First-principles data

Q: What does r2SCAN+rVV10 give for polar orthorhombic (Pca21) HfO2 with Y on 6.25% of the cation sites and compensating vacancies on 1.56% of the O sites ((111) film at -2% biaxial strain, one quasi-random Hf30Y2O63 cell)?
A: The mean Born effective charge of Y is 3.97 e, the mean Born effective charge of Hf is 5.17 e and the mean Born effective charge of O is -2.59 e.

Q: What does r2SCAN+rVV10 give for yttrium-doped tetragonal Hf0.5Zr0.5O2 (space group P42/nmc) with Y on 6.25% of its cation sites and compensating vacancies on 1.56% of its O sites (in-plane lattice fixed to the polar phase's (001) plane at +3% biaxial strain, most stable orientation of this phase, one Hf15Zr15Y2O63 special quasirandom structure) (remark: the tetragonal cell is distorted, and is tetragonal only on average)?
A: The mean Born effective charge of Y is 3.94 e, the mean Born effective charge of Hf is 5.14 e, the mean Born effective charge of Zr is 5.25 e and the mean Born effective charge of O is -2.60 e.

Q: What does r2SCAN+rVV10 give for polar orthorhombic (Pca21) ZrO2 with Y on 6.25% of the cation sites and compensating vacancies on 1.56% of the O sites, with the dopants filling adjacent cation planes in turn, normal to the polar phase's c axis (stress-free, Zr30Y2O63 cell)?
A: The mean Born effective charge of Y is 3.97 e, the mean Born effective charge of Zr is 5.35 e and the mean Born effective charge of O is -2.68 e.

Task: estimate the r2SCAN+rVV10 result for P21/c Hf0.5Zr0.5O2 with 12.5% of the cations replaced by Y and 12.5% by Nb (cell and ions relaxed to zero stress, single Hf12Zr12Y4Nb4O64 SQS cell).
Answer: mean Born effective charge of Y 3.95 e, mean Born effective charge of Hf 5.24 e, mean Born effective charge of Zr 5.29 e, mean Born effective charge of Nb 6.23 e and mean Born effective charge of O -2.61 e

Q: What does r2SCAN+rVV10 give for P21/c HfO2 with 6.25% of the cations replaced by Y and 6.25% by Nb (in-plane lattice fixed to the polar phase's (001) plane at 0% biaxial strain, most stable orientation of this phase, one Hf28Y2Nb2O64 special quasirandom structure)?
A: The mean Born effective charge of Y is 3.96 e, the mean Born effective charge of Hf is 5.16 e, the mean Born effective charge of Nb is 6.17 e and the mean Born effective charge of O is -2.58 e.

Task: estimate the r2SCAN+rVV10 result for polar orthorhombic (Pca21) HfO2 with Y on 12.5% of the cation sites, Ti on 6.25% of the cation sites and compensating vacancies on 3.12% of the O sites (stress-free, one quasi-random Hf26Y4Ti2O62 cell) (remark: the polar phase is strongly distorted).
Answer: mean Born effective charge of Y 4.00 e, mean Born effective charge of Hf 5.17 e, mean Born effective charge of Ti 4.82 e and mean Born effective charge of O -2.58 e

Q: What does r2SCAN+rVV10 give for Pca2₁ Hf0.5Zr0.5O2 with 12.5% Y on cation sites, compensated by vacancies on 3.12% of O sites ((111) film, 0% biaxial strain, one Hf14Zr14Y4O62 SQS)?
A: The mean Born effective charge of Y is 3.95 e, the mean Born effective charge of Hf is 5.16 e, the mean Born effective charge of Zr is 5.27 e and the mean Born effective charge of O is -2.61 e.